Simulation summary

## amorphous InGaZnO4, In atom (neighbours O at 2.07, 2.08, 2.16, 2.21 and 2.29 Å; nearest metal Zn at 3.01 Å; 4.02 Å from the defect) at an O vacancy (charge +1; the missing O was bonded to 2 In and 2 Zn; nearest metals Zn at 1.9 Å, In at 2.1 Å, In at 2.4 Å, Ga at 3.0 Å and Zn at 3.4 Å)
HSE06 on r2SCAN geometries results
remark: not checked against measurements; a learned potential made the glass; it may ionize in a larger cell; this method's Ga and In couplings were 30 to 70% too small in two measured radicals; the isotropic part lacks core polarization; this form is never the stable one in HSE06
A_iso(¹¹⁵In): 141 MHz
¹¹⁵In A-tensor principal value (smallest by absolute value): 140 MHz
middle eigenvalue of the In-115 hyperfine matrix (ordered by magnitude): 141 MHz
principal value of A(¹¹⁵In) with the largest magnitude: 143 MHz